At the r2SCAN level, an O atom (bonded to 2 Ga and 1 Zn; 3.23 Å from the defect) at an O vacancy (charge +2; the missing O was bonded to 2 Ga and 1 Zn; nearest metals Ga at 3.0 Å, Zn at 3.0 Å, Ga at 3.0 Å, Ga at 3.0 Å and Ga at 3.7 Å) in a-GaZnO (Ga:Zn = 1:1) (remark: such values missed their lab check; a learned potential made the glass; includes a lasting rearrangement of the glass) shows a C_Q(¹⁷O) of 5.21 MHz and an EFG asymmetry parameter η of 0.76.

At the LAK on r2SCAN geometries level, an O atom (bonded to 3 In and 1 Zn at 2.15 to 2.24 Å) in amorphous In-Ga-Zn oxide (In:Ga:Zn = 4:1:1) (defect-free, quenched sample 6) (remark: such values missed their lab check; a learned potential made the glass) shows a C_Q(¹⁷O) of -0.91 MHz.

At the r2SCAN with semicore states level, an O atom (bonded to 2 In and 2 Zn at 1.99 to 2.27 Å) in amorphous indium gallium zinc oxide with an atomic ratio of In:Ga:Zn = 5:1:6 (undefected host, quenched structure no. 7) (remark: such values missed their lab check; a learned potential made the glass) shows a C_Q(¹⁷O) of -2.96 MHz.

At the r2SCAN level, an O atom (bonded to 2 In and 2 Zn; 3.58 Å from the defect) at interstitial H (charge -1; as a hydroxyl; nearest metals Ga at 2.3 Å, Zn at 2.3 Å, Zn at 2.6 Å, Zn at 2.7 Å and Zn at 2.8 Å) in amorphous In-Ga-Zn oxide (In:Ga:Zn = 1:3:6) (remark: such values missed their lab check; a learned potential made the glass; metals trap two of the electrons, and in HSE06 such forms are almost never as stable as charge +1) shows a C_Q(¹⁷O) of -2.15 MHz and an EFG asymmetry parameter η of 0.17.

According to r2SCAN, an O atom (bonded to 1 In and 2 Ga; 3.33 Å from the defect) at interstitial H (charge +1; as a hydroxyl; nearest metals Ga at 2.4 Å, Ga at 2.5 Å, In at 2.6 Å, Ga at 2.9 Å and In at 3.3 Å) in a-InGaO (In:Ga = 1:2) (remark: such values missed their lab check; a learned potential made the glass; includes a lasting rearrangement of the glass) has a C_Q(¹⁷O) of 5.57 MHz and an EFG asymmetry parameter η of 0.64.

At the LAK on r2SCAN geometries level, an O atom (bonded to 1 In and 3 Zn; to 2 In and 2 Zn without the defect; 3.70 Å from the defect) at interstitial H (charge +1; as a hydroxyl; nearest metals Ga at 2.4 Å, Ga at 2.6 Å, In at 2.8 Å, In at 3.1 Å and Zn at 3.3 Å) in low-density amorphous InGaZnO$_{4}$ (5.24 g/cm³) (remark: such values missed their lab check; a learned potential made the glass; includes a lasting rearrangement of the glass) shows a C_Q(¹⁷O) of -2.56 MHz.

At the r2SCAN level, an O atom (bonded to 3 Ga; 3.15 Å from the defect) at interstitial H (charge -1; as a hydroxyl; nearest metals Ga at 2.4 Å, Ga at 2.4 Å, Ga at 2.5 Å, Ga at 3.0 Å and Ga at 3.2 Å) in amorphous form of Ga$_{2}$O$_{3}$ (remark: such values missed their lab check; a learned potential made the glass; metals trap two of the electrons) shows a C_Q(¹⁷O) of 6.04 MHz and an EFG asymmetry parameter η of 0.56.

According to r2SCAN, an O atom (bonded to 2 In and 2 Zn; 3.49 Å from the defect) at interstitial H (charge -1; as H on metal; nearest metals Zn at 1.7 Å, Zn at 1.8 Å, In at 2.9 Å, Zn at 3.0 Å and Zn at 3.2 Å) in a-InZnO (In:Zn = 1:2) (remark: such values missed their lab check; a learned potential made the glass; usually not the lowest form at this charge) has a C_Q(¹⁷O) of -1.22 MHz and an EFG asymmetry parameter η of 0.73.

According to LAK on r2SCAN geometries, an O atom (bonded to 3 In; 2.78 Å from the defect) at interstitial H (charge -1; as a hydroxyl; nearest metals Ga at 2.5 Å, In at 2.6 Å, In at 2.6 Å, Ga at 2.6 Å and In at 3.1 Å) in amorphous In-Ga-Zn oxide (In:Ga:Zn = 3:1:1) (remark: such values missed their lab check; a learned potential made the glass; metals trap two of the electrons, and in HSE06 such forms are almost never as stable as charge +1) has a C_Q(¹⁷O) of 3.27 MHz.

At the HSE06 on r2SCAN geometries level, an O atom (bonded to 2 In and 1 Zn; to 3 In without the defect; 1.66 Å from the defect) at interstitial H (charge -1; as a hydroxyl; nearest metals Zn at 2.2 Å, In at 2.4 Å, In at 2.6 Å, In at 2.8 Å and Ga at 3.3 Å) in amorphous indium gallium zinc oxide with an atomic ratio of In:Ga:Zn = 2:3:1 (remark: such values missed their lab check; a learned potential made the glass; metals trap two of the electrons, and in HSE06 such forms are almost never as stable as charge +1) shows a C_Q(¹⁷O) of 4.53 MHz.

According to HSE06 on r2SCAN geometries, an O atom (bonded to 3 In; 3.10 Å from the defect) at an O vacancy holding one H (charge -1; as H on metal; the missing O was bonded to 2 In and 2 Ga; nearest metals Ga at 1.7 Å, Ga at 1.9 Å, In at 2.9 Å, In at 3.4 Å and In at 3.4 Å) in amorphous indium gallium zinc oxide with an atomic ratio of In:Ga:Zn = 3:2:1 (remark: such values missed their lab check; a learned potential made the glass; it may ionize in a larger cell; metals trap two of the electrons, and in HSE06 such forms are almost never as stable as charge +1; includes a lasting rearrangement of the glass) has a C_Q(¹⁷O) of 4.91 MHz.

At the LAK on r2SCAN geometries level, an O atom (bonded to 1 In and 2 Ga; 3.92 Å from the defect) at an O vacancy holding one H (charge +1; as H on metal; the missing O was bonded to 1 In and 3 Ga; nearest metals Ga at 1.9 Å, Ga at 2.1 Å, Ga at 2.5 Å, In at 2.5 Å and Ga at 3.2 Å) in amorphous In-Ga-Zn oxide (In:Ga:Zn = 1:4:1) (remark: such values missed their lab check; a learned potential made the glass) shows a C_Q(¹⁷O) of 3.79 MHz.

At the r2SCAN level, an O atom (bonded to 2 In and 2 Zn; 2.64 Å from the defect) at an O vacancy holding one H (charge +1; as H on metal; the missing O was bonded to 3 In; nearest metals In at 2.0 Å, In at 2.3 Å, In at 2.4 Å, In at 3.1 Å and In at 3.2 Å) in a-InZnO (In:Zn = 2:1) (remark: such values missed their lab check; a learned potential made the glass; the structure isn't a minimum in HSE06) shows a C_Q(¹⁷O) of -2.48 MHz and an EFG asymmetry parameter η of 0.48.

According to r2SCAN, an O atom (bonded to 2 In and 1 Ga; 3.08 Å from the defect) at an O vacancy (charge 0; the missing O was bonded to 1 In and 2 Ga; nearest metals In at 1.5 Å, Ga at 1.9 Å, In at 3.2 Å, Ga at 3.2 Å and Ga at 3.4 Å) in a-InGaO (In:Ga = 2:1) (remark: such values missed their lab check; a learned potential made the glass; includes a lasting rearrangement of the glass) has a C_Q(¹⁷O) of 4.62 MHz and an EFG asymmetry parameter η of 0.63.

According to LAK on r2SCAN geometries, an O atom (bonded to 4 Zn at 1.94 to 2.00 Å) (the 3rd highest in coupling of 3 such) in a-InZnO (In:Zn = 1:5) (undefected host, quenched structure no. 3) (remark: such values missed their lab check; a learned potential made the glass) has a C_Q(¹⁷O) of 1.37 MHz.

According to LAK on r2SCAN geometries, an O atom (bonded to 4 Zn; 2.71 Å from the defect) at an O vacancy (charge 0; the missing O was bonded to 4 Zn; nearest metals Zn at 1.4 Å, Zn at 1.4 Å, Zn at 1.7 Å, Zn at 3.1 Å and Zn at 3.4 Å) in a-GaZnO (Ga:Zn = 1:2) (remark: such values missed their lab check; a learned potential made the glass) has a C_Q(¹⁷O) of -1.82 MHz.

According to r2SCAN, an O atom (bonded to 3 Ga; 3.03 Å from the defect) at an O vacancy holding one H (charge +1; as H on metal; the missing O was bonded to 4 Ga; nearest metals Ga at 1.9 Å, Ga at 2.2 Å, Ga at 2.3 Å, Ga at 2.5 Å and Ga at 3.3 Å) in a-InGaO (In:Ga = 1:5) (remark: such values missed their lab check; a learned potential made the glass) has a C_Q(¹⁷O) of 4.95 MHz and an EFG asymmetry parameter η of 0.88.

At the r2SCAN level, an O atom (bonded to 1 In and 3 Zn; 3.12 Å from the defect) at an O vacancy holding one H (charge +1; as H on metal; the missing O was bonded to 1 In and 2 Zn; nearest metals Zn at 1.8 Å, Zn at 1.9 Å, In at 2.4 Å, In at 3.4 Å and Zn at 3.5 Å) in a-InZnO (In:Zn = 1:1) (remark: such values missed their lab check; a learned potential made the glass) shows a C_Q(¹⁷O) of -2.36 MHz and an EFG asymmetry parameter η of 0.16.

At the r2SCAN level, an O atom (bonded to 2 In and 2 Zn; 2.46 Å from the defect) at an O vacancy with one H 2.2 Å away (charge -1; as H on metal; the missing O was bonded to 1 Ga and 2 Zn; the metals nearest to the vacant site are In at 1.6 Å, In at 1.8 Å, Ga at 2.5 Å, Zn at 2.6 Å and Zn at 3.2 Å) in amorphous indium gallium zinc oxide with an atomic ratio of In:Ga:Zn = 2:1:3 (remark: such values missed their lab check; a learned potential made the glass; the structure isn't a minimum in HSE06; metals trap two of the electrons, and in HSE06 such forms are almost never as stable as charge +1; includes a lasting rearrangement of the glass) shows a C_Q(¹⁷O) of 1.09 MHz and an EFG asymmetry parameter η of 0.21.

According to r2SCAN with semicore states, an O atom (bonded to 2 Ga and 1 Zn at 1.80 to 1.99 Å) (the higher in coupling of 2 such) in a-GaZnO (Ga:Zn = 2:1) (undefected host, quenched structure no. 3) (remark: such values missed their lab check; a learned potential made the glass) has a C_Q(¹⁷O) of 5.78 MHz.

According to LAK on r2SCAN geometries, an O atom (bonded to 2 In and 1 Ga; 3.10 Å from the defect) at an O vacancy holding two H (charge +2; as one H on metal and a hydroxyl; the missing O was bonded to 3 In and 1 Ga; nearest metals In at 2.0 Å, In at 2.2 Å, Ga at 2.4 Å, In at 2.8 Å and In at 3.8 Å) in a-InGaO (In:Ga = 1:1) (remark: such values missed their lab check; a learned potential made the glass) has a C_Q(¹⁷O) of 4.37 MHz.

According to LAK on r2SCAN geometries, an O atom (bonded to 3 In; 3.61 Å from the defect) at interstitial H (charge -1; as H on metal; nearest metals In at 1.7 Å, In at 2.5 Å, In at 3.1 Å, In at 3.3 Å and In at 3.4 Å) in a-InZnO (In:Zn = 5:1) (remark: such values missed their lab check; a learned potential made the glass; usually not the lowest form at this charge; includes a lasting rearrangement of the glass; the sign means little, as η is near 1) has a C_Q(¹⁷O) of 2.67 MHz.

At the r2SCAN with semicore states level, an O atom (bonded to 2 In and 1 Ga at 1.84 to 2.14 Å) in a-InGaO (In:Ga = 3:1) (undefected host, quenched structure no. 8) (remark: such values missed their lab check; a learned potential made the glass) shows a C_Q(¹⁷O) of 6.19 MHz.

At the HSE06 on r2SCAN geometries level, an O atom (bonded to 1 In and 2 Ga; 2.79 Å from the defect) at two interstitial H from a split H2 (charge 0; as one H on metal and a hydroxyl; the metals nearest to either H are In at 1.9 Å, Zn at 2.4 Å, Zn at 2.4 Å, Zn at 2.5 Å and Zn at 2.5 Å) in amorphous In-Ga-Zn oxide (In:Ga:Zn = 2:1:2) (remark: such values missed their lab check; a learned potential made the glass; the sign means little, as η is near 1) shows a C_Q(¹⁷O) of 5.13 MHz.

According to r2SCAN with semicore states, an O atom (bonded to 3 In at 2.01 to 2.07 Å) in amorphous In-Ga-Zn oxide (In:Ga:Zn = 10:1:1) (defect-free, quenched sample 7) (remark: such values missed their lab check; a learned potential made the glass) has a C_Q(¹⁷O) of 5.52 MHz.

According to r2SCAN, an O atom (bonded to 1 In, 1 Ga and 2 Zn; 3.15 Å from the defect) at an O vacancy (charge 0; the missing O was bonded to 1 In and 2 Ga; nearest metals Ga at 1.5 Å, Ga at 1.8 Å, In at 2.9 Å, In at 2.9 Å and Zn at 3.2 Å) in amorphous indium gallium zinc oxide with an atomic ratio of In:Ga:Zn = 1:2:1 (remark: such values missed their lab check; a learned potential made the glass) has a C_Q(¹⁷O) of -2.26 MHz and an EFG asymmetry parameter η of 0.71.

At the LAK on r2SCAN geometries level, an O atom (neighbours Ga at 1.81 Å (which has 4 O), Ga at 1.90 Å (3 O), Zn at 1.96 Å (4 O); 3.1 Å from the defect) at an O vacancy (charge 0; the missing O was bonded to 3 Ga; nearest metals Ga at 1.5 Å, Ga at 1.5 Å, Ga at 2.4 Å, Ga at 2.9 Å and Ga at 3.3 Å) in amorphous Ga-Zn oxide (Ga:Zn = 5:1) (remark: such values missed their lab check; a learned potential made the glass) shows a C_Q(¹⁷O) of 5.09 MHz and an EFG asymmetry parameter η of 0.39.